Simulation summary

r²SCAN run on RuAuF6 (R-3, no. 148) (remark: not the ground state) finished: volume = 14.5 Å³ per atom
r²SCAN run on ordered Mg0.4Cd0.6S (R-3m, no. 166) (remark: without LO-TO splitting) finished: highest zone-center phonon frequency = 365 cm⁻¹
HSE06 run on Rb2CuBr3Cl (Amm2, no. 38) (remark: not the ground state; doubtful) finished: hole mass (harmonic mean over directions) = 1.634 m_e
r²SCAN run on Sc3WRu4 (P4/mmm, no. 123) finished: density = 9.436 g/cm³, mean distance to the nearest neighbour = 2.693 Å, lattice constant a = 3.148 Å, lattice constant c = 12.84 Å, mean distance from the W site to its 8 nearest neighbours = 2.670 Å